DFT results

zirconium gallium nitride Zr3GaN (space group Pm-3m) by r2SCAN -> mass density 6.80 g cm⁻³, energy above the convex hull of competing phases 221 meV/atom, cohesion energy 5.91 eV atom⁻¹, D(E_F) 0.79 per eV per atom
Be2PoSe (space group I-42d), temperature: 300 by Boltzmann equation in r2SCAN -> r2SCAN direction-averaged lattice thermal conductivity κ_L at 300 K 25.8 W/m-K, worst-direction phonon thermal conductivity k_ph at 300 K (Boltzmann transport, r2SCAN) 24.98 W/m-K, lattice thermal conductivity anisotropy ratio κ_max/κ_min at 300 K (BTE, r2SCAN) 1.10, mean relative phonon linewidth at 300 K (BTE, r2SCAN) 0.50 %, relative coherence contribution to the lattice thermal conductivity at 300 K (BTE, r2SCAN) 1.00 %
Sc-Au-Sn compound ScAu2Sn (space group Fm-3m), (111)-oriented surface by r2SCAN -> work function Φ 4.83 eV
zinc beryllium telluride ZnBe3Te4 (space group P-43m), temperature: 300 by Boltzmann equation in PET-MAD, on a structure that the potential relaxed and DFT didn't -> isotropic average of the lattice thermal conductivity κ_l at 300 K from MLP-based BTE calculations 26.44 W/m-K, lattice thermal conductivity along the most conductive direction at 300 K from the Boltzmann transport equation with a machine-learned potential 26.44 W/m-K, smallest principal value of the MLIP-based BTE lattice thermal conductivity tensor at 300 K 26.44 W/m-K, κ_L anisotropy (max/min) at 300 K from the phonon BTE with an ML potential 1.00, direction-averaged LTC in the isotopically pure limit at 300 K (MLP-based phonon BTE) 29.39 W/m-K, mode-averaged relative phonon linewidth ⟨Γ/ω⟩ (MLFF + BTE, 300 K) 0.51 %
scandium iridium boride ScIr3B (space group Pm-3m) by r2SCAN -> modulus of elasticity in shear 131 GPa, E 337 GPa
NiAs-type ScTe, start: PBEsol by G0W0 from PBEsol -> inelastic lifetime τ of 2 eV electrons from PBEsol-based G0W0 1.6 fs, PBEsol+G₀W₀ inelastic mean free path (IMFP) of 2 eV electrons 0.4 nm, G0W0/PBEsol hot-hole lifetime at 2 eV 12.2 fs, hole λ_inel (2 eV, G₀W₀ on PBEsol) 6.0 nm, PBEsol+G₀W₀ inelastic mean free path (IMFP) of 5 eV electrons 0.7 nm
BaSn(BO3)2(0001) slab (space group R-3) by r2SCAN -> γ_surf 0.87 J/m^2
Ruddlesden-Popper Sr2IrO4 by r2SCAN -> ΔR between polarizations at 633 nm 1 points, mean imaginary relative permittivity ε″ due to interband transitions in the 800–2500 nm range 0.4, average 700–1350 nm optical absorption per particle volume for a small spherical nanoparticle in water 10.5 μm² per μm³, average 400–700 nm optical absorption per particle volume for a small spherical nanoparticle in water 11.5 μm² per μm³
thallium silver telluride TlAgTe (space group Pnma), (100)-oriented surface by r2SCAN+rVV10 -> IP 4.37 eV
potassium strontium iodide K6SrI8 (space group Fm-3m), temperature: 300 by Boltzmann equation in the hybrid HSE06 -> mean ratio of phonon linewidth to phonon frequency at 300 K from the Boltzmann equation with HSE06 force constants 8.48 %
calcium bismuth oxide Ca3Bi2O8 (space group I41/a), temperature: 300 by r2SCAN -> relative weight of four-phonon processes in the scattering of heat-conducting phonons at 300 K (r2SCAN Boltzmann transport) 4.7 %, Λ at κ_cum/κ_L = 0.5 (r2SCAN phonon BTE, 300 K) 24.8 nm
Hf7TiO16 (space group P-42m) by r2SCAN -> calculated bandgap energy 3.94 eV
RbTl2LaSeS2 (space group P21/m) by HSE06 -> calculated lowest direct bandgap 2.11 eV
ruthenium aluminum boride Ru3AlB2 (space group Pmm2), spin-orbit: if heavy by anisotropic Eliashberg theory in r2SCAN -> superconducting transition temperature from anisotropic Eliashberg theory in r2SCAN, including any correction for spin-orbit coupling 0.0 K
RbAgCdTe2 (space group Pnma), temperature: 300 by Boltzmann equation in r2SCAN+rVV10 -> isotropically averaged lattice contribution to the thermal conductivity at 300 K (vdW-corrected r2SCAN) 0.53 W/m-K, worst-direction phonon thermal conductivity k_ph at 300 K (Boltzmann transport, r2SCAN) 0.45 W/m-K, lattice thermal conductivity anisotropy ratio κ_max/κ_min at 300 K (BTE, r2SCAN) 1.31, mean relative phonon linewidth at 300 K (BTE, r2SCAN) 6.15 %, relative coherence contribution to the lattice thermal conductivity at 300 K (BTE, r2SCAN) 22.66 %
Cs2NaSbF6 (space group Fm-3m) by r2SCAN -> V/N 18.7 Å³ per atom